Relaxed structures from a DFT study of P substituting for Ni at the coincidence interface of NiAl(110) with two sheets of graphene

They can include metastable forms and reference structures, such as a clean host or a free molecule. Learned potentials proposed many of the starting structures, and made any amorphous part.

A periodic cell (Al64Ni63P), relaxed in r2SCAN+rVV10:
128
Lattice="11.4287 0 0 0 11.4287 0 0 0 11.4287" pbc="T T T"
Ni 2.89 0 0
Ni 5.711 0.001 0.001
Ni 8.544 0.001 0.001
Ni 2.839 2.842 0.002
Ni 8.586 2.842 0
Ni 5.713 2.857 0
Ni 11.427 2.892 0.001
Ni 2.854 5.714 0.001
Ni 5.713 5.715 0.001
Ni 8.571 5.716 0.001
Ni 11.427 5.713 0.001
Ni 11.427 8.543 0.001
Ni 2.84 8.588 0.001
Ni 5.713 8.572 0.001
Ni 8.585 8.586 0
Al 4.292 1.434 1.434
Al 7.134 1.434 1.434
Al 1.433 4.294 1.435
Al 4.284 4.286 1.425
Al 7.141 4.286 1.426
Al 9.993 4.295 1.435
Al 1.432 7.135 1.434
Al 4.284 7.143 1.425
Al 7.141 7.143 1.426
Al 9.994 7.136 1.435
Al 4.293 9.996 1.435
Al 7.134 9.995 1.433
Al 1.466 1.468 1.467
Al 9.958 1.472 1.472
Al 1.468 9.961 1.47
Al 9.955 9.956 1.472
Ni 2.839 0.002 2.841
Ni 8.586 0 2.843
Ni -0.001 2.841 2.842
Ni 0 8.588 2.843
Ni 5.712 0.001 2.856
Ni 11.427 0 2.888
Ni 2.878 2.88 2.881
Ni 5.713 2.863 2.864
Ni 8.546 2.881 2.883
Ni 2.862 5.714 2.865
Ni 5.712 5.714 2.852
Ni 8.564 5.715 2.865
Ni 11.427 5.714 2.857
Ni 2.879 8.548 2.881
Ni 8.545 8.548 2.884
Ni 5.712 8.566 2.864
Al 1.432 1.433 4.294
Al 4.284 1.425 4.286
Al 7.141 1.425 4.287
Al 9.994 1.433 4.295
Al 1.423 4.285 4.286
Al 4.29 4.292 4.293
Al 7.134 4.293 4.293
Al 10.003 4.286 4.286
Al 1.423 7.143 4.286
Al 4.291 7.136 4.293
Al 7.134 7.137 4.294
Al 10.002 7.144 4.286
Al 1.432 9.997 4.294
Al 4.284 10.005 4.286
Al 7.141 10.004 4.286
Al 9.994 9.995 4.295
Ni 2.855 0.001 5.714
Ni 5.713 0.001 5.715
Ni 8.57 0 5.716
Ni 11.427 0 5.714
Ni 2.861 2.862 5.715
Ni 5.713 2.851 5.715
Ni 8.564 2.864 5.715
Ni 11.427 2.856 5.715
Ni 2.849 5.715 5.715
Ni 5.712 5.714 5.715
Ni 8.576 5.714 5.715
Ni 11.427 5.715 5.715
Ni -0.001 8.573 5.715
Ni 2.862 8.566 5.715
Ni 5.713 8.578 5.715
Ni 8.564 8.566 5.715
Al 1.432 1.433 7.136
Al 4.285 1.425 7.144
Al 7.142 1.425 7.144
Al 9.994 1.433 7.136
Al 1.424 4.285 7.144
Al 4.291 4.292 7.136
Al 7.134 4.293 7.136
Al 10.003 4.286 7.144
Al 1.423 7.144 7.144
Al 4.291 7.136 7.136
Al 7.134 7.136 7.136
Al 10.002 7.144 7.143
Al 1.431 9.996 7.136
Al 4.284 10.005 7.143
Al 7.141 10.004 7.143
Al 9.994 9.996 7.136
Ni 11.427 0 8.546
Ni 2.88 2.88 8.547
Ni 8.546 2.882 8.548
Ni 2.88 8.549 8.547
Ni 8.546 8.548 8.547
Ni 2.84 0.001 8.588
Ni 5.714 0 8.573
Ni 8.586 -0.001 8.588
Ni 11.426 2.842 8.588
Ni 5.714 2.864 8.566
Ni -0.001 5.715 8.572
Ni 2.862 5.714 8.565
Ni 5.713 5.714 8.578
Ni 8.564 5.715 8.565
Ni 5.713 8.566 8.566
Ni 11.427 8.587 8.587
Al 4.293 1.435 9.996
Al 7.134 1.433 9.995
Al 1.468 1.471 9.962
Al 9.957 1.472 9.958
Al 1.432 4.294 9.995
Al 4.284 4.286 10.005
Al 7.141 4.286 10.005
Al 9.993 4.295 9.995
Al 1.432 7.136 9.996
Al 4.284 7.143 10.005
Al 7.141 7.143 10.004
Al 9.994 7.135 9.995
Al 1.47 9.957 9.958
Al 4.293 9.995 9.995
Al 7.134 9.996 9.997
Al 9.955 9.957 9.957
P 11.422 11.425 11.426

A periodic cell (Al54C80Ni53P), relaxed in r2SCAN+rVV10 with the first 58 atoms held:
188
Lattice="8.5725 0 0 0 12.1234 0 -4.1205 0 20.717" pbc="T T T"
C -2.242 1.199 15.523
C -0.816 1.199 15.523
C 2.044 1.199 15.521
C 3.47 1.199 15.521
C -2.959 2.412 15.52
C -0.099 2.412 15.523
C 1.327 2.412 15.523
C 4.187 2.412 15.52
C -2.242 3.624 15.518
C -0.817 3.624 15.521
C 2.045 3.624 15.52
C 3.47 3.624 15.517
C -2.959 4.836 15.518
C -0.098 4.836 15.52
C 1.327 4.836 15.518
C 4.188 4.836 15.517
C -2.242 6.049 15.521
C -0.816 6.049 15.519
C 2.044 6.049 15.517
C 3.47 6.049 15.518
C -2.959 7.262 15.518
C -0.098 7.261 15.52
C 1.327 7.261 15.518
C 4.188 7.262 15.517
C -2.242 8.473 15.518
C -0.817 8.473 15.521
C 2.045 8.473 15.52
C 3.47 8.473 15.517
C -2.959 9.685 15.52
C -0.099 9.686 15.523
C 1.327 9.686 15.523
C 4.187 9.686 15.52
C -2.242 10.898 15.523
C -0.816 10.898 15.523
C 2.044 10.899 15.521
C 3.47 10.899 15.521
C -2.96 12.11 15.522
C -0.098 12.11 15.523
C 1.327 12.11 15.521
C 4.188 12.11 15.52
Al -2.02 2.006 19.077
Al 0.838 2.009 19.075
Al 3.696 2.007 19.075
Al -2.019 6.049 19.073
Al 0.839 6.049 19.079
Al 3.695 6.049 19.073
Al -2.02 10.091 19.077
Al 0.838 10.088 19.075
Al 3.696 10.09 19.075
Ni -3.449 4.03 19.255
Ni -0.593 4.028 19.253
Ni 2.267 4.027 19.254
Ni -3.449 8.068 19.255
Ni -0.593 8.07 19.253
Ni 2.267 8.07 19.254
Ni -3.45 12.11 19.255
Ni -0.588 12.11 19.254
Ni 2.263 12.11 19.255
Al 2.101 4.029 0.45
Al 4.958 4.03 0.448
Al 7.815 4.03 0.45
Al 2.1 8.068 0.449
Al 4.959 8.068 0.449
Al 7.815 8.067 0.45
Al 2.104 12.11 0.45
Al 7.815 12.11 0.447
Ni 0.671 2.007 0.466
Ni 3.532 2.008 0.471
Ni 6.387 2.008 0.469
Ni 0.672 6.049 0.484
Ni 3.528 6.049 0.478
Ni 6.388 6.049 0.482
Ni 0.671 10.09 0.466
Ni 3.531 10.089 0.47
Ni 6.387 10.09 0.47
Al 4.957 12.11 0.452
Al 2.1 2.007 2.472
Al 4.963 2.007 2.476
Al 7.816 2.011 2.474
Ni 0.672 4.029 2.463
Ni 3.531 4.031 2.46
Ni 6.383 4.033 2.465
Al 2.104 6.048 2.498
Al 4.951 6.049 2.494
Al 7.816 6.049 2.498
Ni 0.672 8.068 2.463
Ni 3.531 8.066 2.46
Ni 6.384 8.064 2.466
Al 2.1 10.09 2.472
Al 4.962 10.09 2.477
Al 7.816 10.086 2.474
Ni 0.668 12.11 2.454
Ni 3.532 12.111 2.483
Ni 6.394 12.11 2.464
Ni 0.671 2.015 4.49
Ni 3.532 1.993 4.49
Ni 6.398 2.002 4.501
Al -0.756 4.034 4.498
Al 2.097 4.029 4.487
Al 4.963 4.021 4.492
Ni 0.679 6.049 4.53
Ni 6.364 6.048 4.525
Al -0.755 8.063 4.498
Al 2.097 8.068 4.487
Al 4.963 8.075 4.492
Ni 0.671 10.082 4.49
Ni 3.532 10.104 4.49
Ni 6.398 10.095 4.502
Al -0.748 12.111 4.486
Al 2.093 12.11 4.487
Al 4.969 12.11 4.496
Ni 3.53 6.048 4.569
Ni 3.526 3.966 6.45
Ni 3.527 8.131 6.45
Al -0.736 2.023 6.509
Al 2.087 1.996 6.499
Al 4.97 1.983 6.51
Ni 6.376 4.033 6.514
Ni 0.689 4.06 6.522
Al -0.793 6.048 6.509
Ni 0.688 8.037 6.521
Ni 6.377 8.064 6.516
Al -0.736 10.074 6.509
Al 2.087 10.101 6.498
Al 4.969 10.114 6.511
Ni 0.669 12.11 6.495
Ni 3.519 12.11 6.515
Ni 6.421 12.11 6.511
Al 2.141 6.049 6.599
Al 4.913 6.048 6.593
Ni 0.681 2.006 8.441
Ni 3.499 2.015 8.408
Ni 6.439 1.964 8.424
Ni 0.549 6.048 8.415
Ni 0.681 10.091 8.441
Ni 3.498 10.082 8.408
Ni 6.44 10.133 8.424
Ni 6.392 6.05 8.505
Al 5.004 3.877 8.594
Al -0.748 4.006 8.646
Al 2.121 4.049 8.571
Al 2.121 8.049 8.572
Al -0.746 8.091 8.647
Al 5.003 8.22 8.594
Al -0.723 12.11 8.632
Al 2.107 12.11 8.627
Al 4.953 12.11 8.606
P 4.122 6.048 9.075
C -0.838 1.174 12.181
C 0.586 1.174 12.177
C 3.448 1.174 12.176
C 4.872 1.174 12.179
C -1.557 2.386 12.189
C 1.305 2.386 12.185
C 2.729 2.386 12.186
C 5.592 2.386 12.19
C -0.838 3.598 12.197
C 0.586 3.598 12.195
C 3.448 3.598 12.202
C 4.873 3.598 12.203
C -1.557 4.811 12.213
C 1.304 4.811 12.206
C 2.729 4.811 12.216
C 5.592 4.811 12.224
C -0.838 6.023 12.216
C 0.585 6.023 12.209
C 3.448 6.023 12.234
C 4.873 6.023 12.239
C -1.557 7.235 12.213
C 1.304 7.236 12.207
C 2.729 7.236 12.217
C 5.592 7.235 12.225
C -0.839 8.448 12.198
C 0.586 8.448 12.196
C 3.448 8.448 12.203
C 4.873 8.448 12.204
C -1.557 9.661 12.19
C 1.305 9.66 12.186
C 2.729 9.66 12.187
C 5.592 9.661 12.191
C -0.838 10.872 12.181
C 0.586 10.872 12.177
C 3.448 10.872 12.177
C 4.872 10.872 12.18
C -1.557 12.085 12.178
C 1.305 12.085 12.173
C 2.73 12.085 12.171
C 5.591 12.085 12.176

A periodic cell (Al54C80Ni53P), relaxed in r2SCAN+rVV10 with the first 58 atoms held:
188
Lattice="8.5725 0 0 0 12.1234 0 -4.1205 0 20.717" pbc="T T T"
C -2.242 1.199 15.523
C -0.816 1.199 15.523
C 2.044 1.199 15.521
C 3.47 1.199 15.521
C -2.959 2.412 15.52
C -0.099 2.412 15.523
C 1.327 2.412 15.523
C 4.187 2.412 15.52
C -2.242 3.624 15.518
C -0.817 3.624 15.521
C 2.045 3.624 15.52
C 3.47 3.624 15.517
C -2.959 4.836 15.518
C -0.098 4.836 15.52
C 1.327 4.836 15.518
C 4.188 4.836 15.517
C -2.242 6.049 15.521
C -0.816 6.049 15.519
C 2.044 6.049 15.517
C 3.47 6.049 15.518
C -2.959 7.262 15.518
C -0.098 7.261 15.52
C 1.327 7.261 15.518
C 4.188 7.262 15.517
C -2.242 8.473 15.518
C -0.817 8.473 15.521
C 2.045 8.473 15.52
C 3.47 8.473 15.517
C -2.959 9.685 15.52
C -0.099 9.686 15.523
C 1.327 9.686 15.523
C 4.187 9.686 15.52
C -2.242 10.898 15.523
C -0.816 10.898 15.523
C 2.044 10.899 15.521
C 3.47 10.899 15.521
C -2.96 12.11 15.522
C -0.098 12.11 15.523
C 1.327 12.11 15.521
C 4.188 12.11 15.52
Al -2.02 2.006 19.077
Al 0.838 2.009 19.075
Al 3.696 2.007 19.075
Al -2.019 6.049 19.073
Al 0.839 6.049 19.079
Al 3.695 6.049 19.073
Al -2.02 10.091 19.077
Al 0.838 10.088 19.075
Al 3.696 10.09 19.075
Ni -3.449 4.03 19.255
Ni -0.593 4.028 19.253
Ni 2.267 4.027 19.254
Ni -3.449 8.068 19.255
Ni -0.593 8.07 19.253
Ni 2.267 8.07 19.254
Ni -3.45 12.11 19.255
Ni -0.588 12.11 19.254
Ni 2.263 12.11 19.255
Al 2.103 4.03 0.45
Al 4.957 4.03 0.45
Al 7.816 4.03 0.447
Al 2.101 8.072 0.45
Al 4.959 8.072 0.448
Al 7.815 8.073 0.45
Al 2.101 12.111 0.448
Al 7.815 12.11 0.449
Ni 0.671 2.01 0.465
Ni 3.531 2.009 0.47
Ni 6.387 2.009 0.469
Ni 0.672 6.05 0.465
Ni 3.531 6.05 0.471
Ni 6.388 6.05 0.469
Ni 0.672 10.091 0.484
Ni 3.529 10.091 0.478
Ni 6.387 10.091 0.481
Al 4.959 12.111 0.45
Al 2.101 2.012 2.471
Al 4.963 2.012 2.476
Al 7.816 2.008 2.473
Ni 0.669 4.032 2.454
Ni 3.532 4.032 2.483
Ni 6.394 4.032 2.463
Al 2.1 6.053 2.472
Al 4.963 6.052 2.476
Al 7.817 6.057 2.474
Ni 0.672 8.075 2.463
Ni 3.531 8.076 2.46
Ni 6.384 8.078 2.465
Al 2.104 10.094 2.498
Al 4.951 10.094 2.494
Al 7.816 10.094 2.497
Ni 0.672 12.114 2.462
Ni 3.53 12.111 2.46
Ni 6.384 12.109 2.466
Al 4.963 0.001 4.491
Ni 0.672 2.008 4.489
Ni 3.532 2.03 4.487
Ni 6.399 2.02 4.501
Al -0.748 4.036 4.485
Al 2.094 4.035 4.487
Al 4.97 4.036 4.495
Ni 3.532 6.041 4.49
Ni 0.672 6.063 4.49
Ni 6.398 6.051 4.5
Al -0.755 8.082 4.497
Al 2.097 8.078 4.487
Al 4.964 8.07 4.491
Ni 0.679 10.097 4.53
Ni 6.366 10.098 4.523
Al -0.754 12.111 4.498
Al 2.097 12.116 4.486
Ni 3.529 10.097 4.568
Ni 3.526 0.059 6.446
Ni 3.527 8.016 6.449
Al -0.735 2.001 6.508
Al 2.088 2.028 6.497
Al 4.97 2.042 6.509
Ni 0.669 4.038 6.494
Ni 3.521 4.039 6.513
Ni 6.421 4.038 6.511
Al 2.087 6.046 6.501
Al 4.971 6.034 6.509
Al -0.737 6.074 6.508
Ni 0.689 8.112 6.523
Ni 6.377 8.085 6.513
Al -0.793 10.099 6.511
Ni 0.691 12.087 6.522
Ni 6.377 12.115 6.513
Al 2.143 10.099 6.6
Al 4.915 10.1 6.588
Ni 0.683 2.018 8.439
Ni 3.498 2.011 8.405
Ni 6.441 2.065 8.423
Ni 6.44 6.015 8.424
Ni 0.675 6.058 8.441
Ni 3.504 6.068 8.409
Ni 0.551 10.101 8.416
Ni 6.386 10.101 8.504
Al -0.748 0.019 8.643
Al 5.006 0.153 8.589
Al -0.721 4.037 8.635
Al 2.107 4.041 8.621
Al 4.952 4.037 8.607
Al 5.005 7.932 8.592
Al -0.75 8.061 8.646
Al 2.12 8.094 8.57
Al 2.124 12.101 8.574
P 4.105 10.108 9.058
C -0.862 1.118 12.191
C 0.563 1.118 12.189
C 3.425 1.118 12.194
C 4.849 1.118 12.196
C -1.581 2.33 12.18
C 1.282 2.33 12.178
C 2.706 2.33 12.179
C 5.568 2.33 12.181
C -0.862 3.542 12.172
C 0.563 3.542 12.172
C 3.424 3.542 12.172
C 4.849 3.542 12.171
C -1.58 4.755 12.176
C 1.281 4.755 12.173
C 2.706 4.755 12.172
C 5.568 4.755 12.176
C -0.861 5.967 12.186
C 0.562 5.967 12.181
C 3.425 5.967 12.183
C 4.848 5.967 12.187
C -1.58 7.179 12.199
C 1.281 7.179 12.196
C 2.706 7.179 12.198
C 5.567 7.179 12.202
C -0.862 8.392 12.208
C 0.563 8.391 12.207
C 3.424 8.391 12.221
C 4.849 8.392 12.221
C -1.581 9.604 12.222
C 1.281 9.604 12.217
C 2.705 9.604 12.231
C 5.568 9.604 12.235
C -0.862 10.816 12.217
C 0.562 10.816 12.213
C 3.424 10.816 12.236
C 4.849 10.816 12.238
C -1.58 12.029 12.208
C 1.281 12.029 12.203
C 2.706 12.029 12.21
C 5.567 12.029 12.216

A periodic cell (Al54C80Ni53P), relaxed in r2SCAN+rVV10 with the first 58 atoms held:
188
Lattice="8.5725 0 0 0 12.1234 0 -4.1205 0 20.717" pbc="T T T"
C -2.242 1.199 15.523
C -0.816 1.199 15.523
C 2.044 1.199 15.521
C 3.47 1.199 15.521
C -2.959 2.412 15.52
C -0.099 2.412 15.523
C 1.327 2.412 15.523
C 4.187 2.412 15.52
C -2.242 3.624 15.518
C -0.817 3.624 15.521
C 2.045 3.624 15.52
C 3.47 3.624 15.517
C -2.959 4.836 15.518
C -0.098 4.836 15.52
C 1.327 4.836 15.518
C 4.188 4.836 15.517
C -2.242 6.049 15.521
C -0.816 6.049 15.519
C 2.044 6.049 15.517
C 3.47 6.049 15.518
C -2.959 7.262 15.518
C -0.098 7.261 15.52
C 1.327 7.261 15.518
C 4.188 7.262 15.517
C -2.242 8.473 15.518
C -0.817 8.473 15.521
C 2.045 8.473 15.52
C 3.47 8.473 15.517
C -2.959 9.685 15.52
C -0.099 9.686 15.523
C 1.327 9.686 15.523
C 4.187 9.686 15.52
C -2.242 10.898 15.523
C -0.816 10.898 15.523
C 2.044 10.899 15.521
C 3.47 10.899 15.521
C -2.96 12.11 15.522
C -0.098 12.11 15.523
C 1.327 12.11 15.521
C 4.188 12.11 15.52
Al -2.02 2.006 19.077
Al 0.838 2.009 19.075
Al 3.696 2.007 19.075
Al -2.019 6.049 19.073
Al 0.839 6.049 19.079
Al 3.695 6.049 19.073
Al -2.02 10.091 19.077
Al 0.838 10.088 19.075
Al 3.696 10.09 19.075
Ni -3.449 4.03 19.255
Ni -0.593 4.028 19.253
Ni 2.267 4.027 19.254
Ni -3.449 8.068 19.255
Ni -0.593 8.07 19.253
Ni 2.267 8.07 19.254
Ni -3.45 12.11 19.255
Ni -0.588 12.11 19.254
Ni 2.263 12.11 19.255
Al 4.957 4.027 0.446
Al 7.817 4.027 0.45
Al 2.101 8.07 0.449
Al 4.957 8.07 0.449
Al 7.815 8.069 0.45
Al 2.101 12.108 0.449
Al 7.814 12.108 0.449
Ni 0.672 2.006 0.471
Ni 3.529 2.007 0.47
Ni 6.386 2.007 0.466
Al 2.099 4.027 0.451
Ni 0.673 6.048 0.47
Ni 3.528 6.048 0.469
Ni 6.387 6.047 0.466
Ni 0.67 10.089 0.478
Ni 3.529 10.089 0.482
Ni 6.386 10.088 0.484
Al 4.957 12.107 0.451
Al 2.103 2.005 2.477
Al 4.957 2.001 2.474
Al 7.813 2.005 2.472
Ni 0.672 4.025 2.483
Ni 3.535 4.025 2.463
Ni 6.382 4.026 2.454
Al 2.103 6.045 2.476
Al 4.957 6.05 2.473
Al 7.814 6.046 2.472
Ni 0.671 8.07 2.46
Ni 3.525 8.072 2.465
Ni 6.385 8.067 2.463
Al 2.091 10.087 2.493
Al 4.957 10.087 2.497
Al 7.817 10.087 2.498
Ni 0.671 12.105 2.46
Ni 3.525 12.102 2.467
Ni 6.385 12.107 2.464
Ni 0.672 2.017 4.49
Ni 3.538 2.008 4.502
Ni 6.384 1.996 4.49
Al -0.767 4.023 4.487
Al 2.109 4.023 4.497
Al 4.965 4.024 4.486
Ni 0.672 6.029 4.489
Ni 3.538 6.038 4.501
Ni 6.384 6.051 4.49
Al -0.763 8.066 4.487
Al 2.103 8.058 4.492
Al 4.957 8.07 4.498
Ni 3.506 10.085 4.523
Ni 6.391 10.085 4.531
Al -0.763 12.104 4.488
Al 2.103 12.112 4.492
Al 4.957 12.1 4.499
Ni 0.669 10.084 4.568
Ni 0.666 0.043 6.449
Ni 0.665 8 6.449
Al -0.773 2.012 6.5
Al 2.109 2.026 6.51
Al 4.975 1.986 6.51
Ni 0.658 4.021 6.515
Ni 3.561 4.022 6.511
Ni 6.38 4.022 6.495
Al -0.773 6.031 6.499
Al 2.11 6.018 6.511
Al 4.976 6.059 6.508
Ni 3.516 8.068 6.514
Ni 6.401 8.097 6.524
Al 4.915 10.084 6.511
Ni 3.514 12.098 6.516
Ni 6.4 12.071 6.523
Al -0.719 10.085 6.6
Al 2.054 10.083 6.586
Ni 0.641 1.992 8.409
Ni 3.576 2.045 8.426
Ni 6.39 2.004 8.44
Ni 0.636 6.049 8.409
Ni 3.582 5.996 8.425
Ni 6.391 6.041 8.438
Ni 6.258 10.082 8.413
Ni 3.518 10.085 8.507
Al 4.963 0.001 8.646
Al 2.14 0.129 8.595
Al -0.755 4.02 8.626
Al 2.091 4.023 8.605
Al 4.99 4.02 8.637
Al 2.145 7.907 8.592
Al 4.961 8.043 8.647
Al -0.74 8.081 8.575
Al -0.743 12.089 8.572
P 1.236 10.077 9.056
C -0.818 1.211 12.2
C 0.606 1.211 12.199
C 3.469 1.211 12.196
C 4.893 1.211 12.196
C -1.537 2.422 12.185
C 1.326 2.422 12.185
C 2.749 2.422 12.185
C 5.612 2.422 12.185
C -0.818 3.635 12.176
C 0.607 3.635 12.176
C 3.468 3.635 12.177
C 4.893 3.635 12.176
C -1.536 4.848 12.177
C 1.325 4.847 12.174
C 2.75 4.847 12.174
C 5.611 4.848 12.178
C -0.817 6.059 12.184
C 0.606 6.059 12.181
C 3.469 6.06 12.18
C 4.893 6.059 12.183
C -1.536 7.271 12.191
C 1.325 7.272 12.197
C 2.75 7.272 12.194
C 5.612 7.271 12.19
C -0.818 8.484 12.204
C 0.607 8.484 12.218
C 3.469 8.484 12.209
C 4.894 8.484 12.2
C -1.537 9.697 12.208
C 1.326 9.696 12.238
C 2.75 9.697 12.229
C 5.612 9.697 12.208
C -0.818 10.909 12.219
C 0.606 10.909 12.234
C 3.469 10.909 12.22
C 4.893 10.909 12.212
C -1.536 12.122 12.207
C 1.325 12.122 12.217
C 2.75 12.121 12.211
C 5.611 12.121 12.205

A periodic cell (Al54C80Ni53P), relaxed in r2SCAN+rVV10 with the first 58 atoms held:
188
Lattice="8.5725 0 0 0 12.1234 0 -4.1205 0 20.717" pbc="T T T"
C -2.242 1.199 15.523
C -0.816 1.199 15.523
C 2.044 1.199 15.521
C 3.47 1.199 15.521
C -2.959 2.412 15.52
C -0.099 2.412 15.523
C 1.327 2.412 15.523
C 4.187 2.412 15.52
C -2.242 3.624 15.518
C -0.817 3.624 15.521
C 2.045 3.624 15.52
C 3.47 3.624 15.517
C -2.959 4.836 15.518
C -0.098 4.836 15.52
C 1.327 4.836 15.518
C 4.188 4.836 15.517
C -2.242 6.049 15.521
C -0.816 6.049 15.519
C 2.044 6.049 15.517
C 3.47 6.049 15.518
C -2.959 7.262 15.518
C -0.098 7.261 15.52
C 1.327 7.261 15.518
C 4.188 7.262 15.517
C -2.242 8.473 15.518
C -0.817 8.473 15.521
C 2.045 8.473 15.52
C 3.47 8.473 15.517
C -2.959 9.685 15.52
C -0.099 9.686 15.523
C 1.327 9.686 15.523
C 4.187 9.686 15.52
C -2.242 10.898 15.523
C -0.816 10.898 15.523
C 2.044 10.899 15.521
C 3.47 10.899 15.521
C -2.96 12.11 15.522
C -0.098 12.11 15.523
C 1.327 12.11 15.521
C 4.188 12.11 15.52
Al -2.02 2.006 19.077
Al 0.838 2.009 19.075
Al 3.696 2.007 19.075
Al -2.019 6.049 19.073
Al 0.839 6.049 19.079
Al 3.695 6.049 19.073
Al -2.02 10.091 19.077
Al 0.838 10.088 19.075
Al 3.696 10.09 19.075
Ni -3.449 4.03 19.255
Ni -0.593 4.028 19.253
Ni 2.267 4.027 19.254
Ni -3.449 8.068 19.255
Ni -0.593 8.07 19.253
Ni 2.267 8.07 19.254
Ni -3.45 12.11 19.255
Ni -0.588 12.11 19.254
Ni 2.263 12.11 19.255
Al 2.101 4.029 0.447
Al 7.813 4.029 0.45
Al 2.101 8.073 0.45
Al 4.957 8.072 0.449
Al 7.816 8.072 0.449
Al 2.102 12.11 0.449
Al 7.815 12.111 0.45
Ni 0.672 2.009 0.466
Ni 3.53 2.009 0.469
Ni 6.385 2.009 0.471
Al 4.958 4.03 0.45
Ni 0.673 6.05 0.465
Ni 3.529 6.05 0.469
Ni 6.386 6.05 0.47
Ni 0.672 10.091 0.485
Ni 3.53 10.091 0.482
Ni 6.388 10.091 0.479
Al 4.958 12.11 0.451
Al 2.101 2.006 2.474
Al 4.955 2.011 2.477
Al 7.816 2.01 2.473
Ni 0.676 4.031 2.454
Ni 3.523 4.031 2.463
Ni 6.385 4.031 2.483
Al 2.101 6.055 2.474
Al 4.955 6.051 2.476
Al 7.817 6.051 2.472
Ni 0.673 8.073 2.463
Ni 3.533 8.078 2.466
Ni 6.387 8.075 2.459
Al 2.101 10.093 2.498
Al 4.966 10.093 2.495
Al 7.813 10.093 2.499
Ni 0.672 12.112 2.464
Ni 3.533 12.108 2.466
Ni 6.386 12.11 2.461
Ni 0.674 2.004 4.49
Ni 3.519 2.017 4.501
Ni 6.386 2.026 4.491
Al -0.749 4.032 4.487
Al 2.093 4.032 4.486
Al 4.949 4.032 4.496
Ni 3.519 6.048 4.502
Ni 6.385 6.038 4.488
Ni 0.674 6.059 4.489
Al -0.752 8.075 4.487
Al 2.1 8.079 4.499
Al 4.955 8.067 4.492
Ni 0.666 10.094 4.532
Ni 3.552 10.094 4.525
Al -0.752 12.113 4.488
Al 2.1 12.108 4.499
Al 4.954 12.121 4.493
Ni 6.388 10.094 4.57
Ni 6.391 8.012 6.449
Ni 6.392 0.054 6.451
Al -0.741 2.023 6.5
Al 2.082 1.996 6.509
Al 4.947 2.036 6.51
Ni 0.676 4.033 6.495
Ni 3.497 4.033 6.511
Ni 6.398 4.032 6.514
Al -0.742 6.042 6.498
Al 4.948 6.028 6.509
Al 2.081 6.069 6.51
Ni 0.656 8.106 6.522
Ni 3.542 8.079 6.515
Al 2.141 10.094 6.513
Ni 0.657 12.082 6.524
Ni 3.541 12.109 6.515
Al -0.796 10.094 6.602
Al 5.004 10.094 6.591
Ni 0.668 2.012 8.441
Ni 6.418 2.005 8.408
Ni 3.477 2.057 8.425
Ni 3.481 6.008 8.425
Ni 0.662 6.053 8.441
Ni 6.419 6.06 8.405
Ni 0.799 10.094 8.418
Ni 3.533 10.093 8.511
Al 2.095 0.012 8.65
Al 4.915 0.142 8.591
Al -0.761 4.031 8.626
Al 2.066 4.035 8.631
Al 4.966 4.032 8.608
Al 4.916 7.922 8.591
Al -0.777 8.094 8.576
Al 2.094 8.05 8.644
Al -0.776 12.096 8.575
P 5.809 10.092 9.07
C -1.522 0.031 12.205
C 1.339 0.031 12.196
C 2.764 0.032 12.201
C 5.625 0.031 12.215
C -0.804 1.244 12.189
C 0.62 1.244 12.185
C 3.482 1.244 12.193
C 4.907 1.244 12.195
C -1.523 2.455 12.179
C 1.339 2.456 12.179
C 2.764 2.456 12.18
C 5.626 2.455 12.181
C -0.804 3.668 12.172
C 0.621 3.668 12.173
C 3.482 3.668 12.175
C 4.907 3.668 12.172
C -1.523 4.881 12.174
C 1.339 4.881 12.173
C 2.764 4.881 12.174
C 5.625 4.881 12.175
C -0.804 6.093 12.183
C 0.62 6.093 12.178
C 3.483 6.093 12.183
C 4.907 6.093 12.187
C -1.522 7.305 12.197
C 1.339 7.305 12.19
C 2.764 7.305 12.193
C 5.625 7.305 12.203
C -0.803 8.518 12.208
C 0.621 8.518 12.203
C 3.482 8.518 12.213
C 4.907 8.517 12.223
C -1.522 9.73 12.229
C 1.34 9.73 12.21
C 2.764 9.73 12.216
C 5.626 9.73 12.24
C -0.803 10.942 12.215
C 0.621 10.942 12.206
C 3.483 10.942 12.221
C 4.906 10.943 12.235
